First-principles data

Ba3In2Ge4 (C2/m)
functional: EV93
density of states within about 0.2 eV of the Fermi energy: 0.105 states/eV per atom

SrAuSi2 (Cmcm), on the lattice of SrPdSi2
functional: r²SCAN+SOC
density of states within about 0.2 eV of the Fermi energy: 0.319 states/eV per atom

CoNiAgCu (Pmm2), +1% uniaxial strain along [001]
functional: DFT (PBEsol)
density of states within about 0.2 eV of the Fermi energy: 1.142 states/eV per atom
average Fermi velocity: 2.402 10⁵ m/s
spin polarisation near the Fermi level: -65.27 %
maximum atom-resolved spin moment: 1.656 μB
orbital magnetic moment of the most magnetic element: 0.119 μB
strain energy E_s: 0.557 meV per atom

ZnRhTe (F-43m)
functional: SOGGA
density of states within about 0.2 eV of the Fermi energy: 0.456 states/eV per atom
average Fermi velocity: 6.484 10⁵ m/s
isotropic shear modulus μ (Hill approximation): 21.98 GPa
Hill-averaged Young's modulus: 62.36 GPa
elastic constant C11: 153.4 GPa
elastic constant C12: 114.8 GPa

MoAg4 (I4/m)
functional: LDA (VWN)
density of states within about 0.2 eV of the Fermi energy: 0.675 states/eV per atom
spin polarisation near the Fermi level: 55.34 %
maximum atom-resolved spin moment: 1.696 μB

Hf4C2AsSe (P-6m2), -1.5% biaxial strain in the (0001) plane
functional: r2SCAN meta-GGA
density of states within about 0.2 eV of the Fermi energy: 0.288 states/eV per atom
strain energy E_s: 7.647 meV per atom
average in-plane normal stress (+ tensile, − compressive): -5.148 GPa

Ca4Zn2Al (R-3m)
functional: AM05
density of states within about 0.2 eV of the Fermi energy: 0.737 states/eV per atom

SrMgPt2Si2 (P-3m1)
functional: HSE12
density of states within about 0.2 eV of the Fermi energy: 0.255 states/eV per atom

Ca3InNSb2 (Immm)
functional: revTPSS
density of states within about 0.2 eV of the Fermi energy: 0.116 states/eV per atom

FePdS2 (P-6m2), -1% uniaxial strain along [0001]
functional: DFT (PBEsol)
density of states within about 0.2 eV of the Fermi energy: 0.854 states/eV per atom
average Fermi velocity: 2.451 10⁵ m/s
spin polarisation near the Fermi level: -24.71 %
maximum atom-resolved spin moment: 0.889 μB
orbital magnetic moment of the most magnetic element: 0.051 μB
strain energy E_s: 1.404 meV per atom

YPd5Al4 (P4/mmm), on the lattice of ScPd5Al4
functional: rev-vdW-DF2
remark: doubtful
density of states within about 0.2 eV of the Fermi energy: 0.374 states/eV per atom

WC-type RuB
functional: r2SCAN meta-GGA
density of states within about 0.2 eV of the Fermi energy: 0.260 states/eV per atom
average Fermi velocity: 7.009 10⁵ m/s

Mo2TiS6 (P-31m), on the lattice of Hf2TiS6
functional: r²SCAN+rVV10
density of states within about 0.2 eV of the Fermi energy: 0.481 states/eV per atom
spin polarisation near the Fermi level: 98.59 %
maximum atom-resolved spin moment: 1.682 μB

Ti2ZnGa3 (Cmmm), -1.5% uniaxial strain along [100]
functional: DFT (PBEsol)
density of states within about 0.2 eV of the Fermi energy: 0.442 states/eV per atom
strain energy E_s: 1.849 meV per atom
uniaxial normal stress (compression negative): -2.587 GPa

Au3Ga2 (P-3m1)
functional: rSCAN
density of states within about 0.2 eV of the Fermi energy: 0.284 states/eV per atom

RhCu4Ag4 (I4/mmm)
functional: HSE06 hybrid DFT
density of states within about 0.2 eV of the Fermi energy: 0.252 states/eV per atom

Y4SbTe3S (Cm), on the lattice of Sc4SbTe3S
functional: HSE06 hybrid DFT
density of states within about 0.2 eV of the Fermi energy: 0.195 states/eV per atom

ScIrFeB2 (I-4m2)
functional: HISS
density of states within about 0.2 eV of the Fermi energy: 0.232 states/eV per atom
spin polarisation near the Fermi level: 20.39 %
maximum atom-resolved spin moment: 2.798 μB

FeMnPt3Ni (P4mm), at 2 GPa
functional: DFT (PBEsol)
remark: not the ground state
density of states within about 0.2 eV of the Fermi energy: 1.305 states/eV per atom
spin polarisation near the Fermi level: 9.62 %
maximum atom-resolved spin moment: 3.189 μB

PdCuGa2 (P4/mmm)
functional: r2SCAN meta-GGA
density of states within about 0.2 eV of the Fermi energy: 0.285 states/eV per atom
average Fermi velocity: 8.865 10⁵ m/s

Ba2PtPdSn4 (Amm2)
functional: DFT (PBEsol)
density of states within about 0.2 eV of the Fermi energy: 0.363 states/eV per atom

RhCo2Ir2Al5 (P4/mmm), on the lattice of RhCo2Ni2Al5
functional: optB88-vdW
density of states within about 0.2 eV of the Fermi energy: 0.282 states/eV per atom
spin polarisation near the Fermi level: 8.99 %
maximum atom-resolved spin moment: 0.264 μB

Ba2MnSeO6 (P4/mmm), on the lattice of Ba2MnTeO6
functional: r²SCAN+rVV10
density of states within about 0.2 eV of the Fermi energy: 0.112 states/eV per atom
spin polarisation near the Fermi level: 17.26 %
maximum atom-resolved spin moment: 3.473 μB

L1₁-ordered PtCu, -1.5% uniaxial strain along [11-20]
functional: r²SCAN+rVV10
density of states within about 0.2 eV of the Fermi energy: 0.387 states/eV per atom
average Fermi velocity: 8.142 10⁵ m/s